{"compound": "interstitial O near the interface of Al2O3 on As-terminated In0.5Ga0.5As(001)", "system": "3.1 Å into the In0.5Ga0.5As from interface 1, the upper As-terminated (001) face of In0.5Ga0.5As against Al2O3, bonded to 1 As + 1 Ga at charge 0, bonded to 1 Al + 1 Ga at charge -2, Fermi level at the VBM of In0.5Ga0.5As, against O2 molecules", "method": "r2SCAN meta-GGA", "remark": "one site in one model; not checked against measurements", "ΔE_f, charge state 0 [eV]": -1.52}